DFT results

SrAu2 (Fd-3m), on the lattice of SrPd2 by DFT (PBEsol) → calculated band gap 0.00 eV
FrScTe2 (P6_3/mmc, No. 194) by HSE12s → calculated band gap 1.67 eV
C11b Cr2Al (I4/mmm, No. 139), -0.8% biaxial strain in the (110) plane by MS2 → calculated band gap 0.00 eV
chalcopyrite Ga0.5Al0.5N, +1.6% biaxial strain in the (100) plane by GLLB-SC → calculated band gap 4.42 eV
KCdSbCl6 (P312), -3% biaxial strain in the (0001) plane by HISS+SOC → calculated band gap 4.38 eV
ZnZr2N (R3m, No. 160), on the lattice of MgZr2N by hybrid DFT (HSE06) → calculated band gap 0.00 eV
Cu3AlNi2 (P3m1, No. 156) by DFT (PBEsol) → calculated band gap 0.00 eV
LaYCuZn (F-43m, No. 216) by hybrid DFT (HSE06) → calculated band gap 0.00 eV
Al3B2As5 (R3m, No. 160), +2.4% biaxial strain in the (10-10) plane by DFT-LDA → calculated band gap 0.44 eV
ordered Hf2Zr0.5Ti0.5N2 (P2/m, No. 10) by HSE12+SOC → calculated band gap 0.00 eV
Zr2AlSiGe (Imm2, No. 44) by hybrid DFT (HSE06) → calculated band gap 0.00 eV
SrSnO3 (Cmcm, No. 63) by hybrid DFT (HSE06) → calculated band gap 4.07 eV; vs experiment: SrSnO3 (Pnma): band gap = 4.16 eV